Simulation summary

Compound  Space group  Method  Result
L12 AuAg$_3$  -  PET-OMat-S (machine-learned potential)  shear modulus (Hill average) 23.43 GPa; Young's modulus (Hill average) 65.04 GPa; energy of mixing from Ag and Au in the Fm-3m structure -55.22 meV/atom
Ga$_3$InAs$_2$Sb$_2$  R3m  PET-OMat-S (machine-learned potential)  shear modulus (Hill average) 28.08 GPa; Young's modulus (Hill average) 70.54 GPa; elastic constant C11 89.91 GPa; elastic constant C12 29.86 GPa; elastic constant C13 23.91 GPa; elastic constant C33 98.60 GPa